Compound; Symmetry; Case; Theory; Softest optical mode frequency at q = 0 (negative if unstable) [cm⁻¹]
In5P2Sb3; Immm; -; PBEsol; 21.09
Pb6CdSnTe8; P2/m; -; SevenNet-0 (machine-learned potential); 26.94
BaCoO2H; P4/mmm; -; MACE-MPA-0 (machine-learned potential); -287.0
C6H16ClIN2Zn; C2/c, monoclinic; at 2 GPa; r2SCAN+D3(BJ); 27.50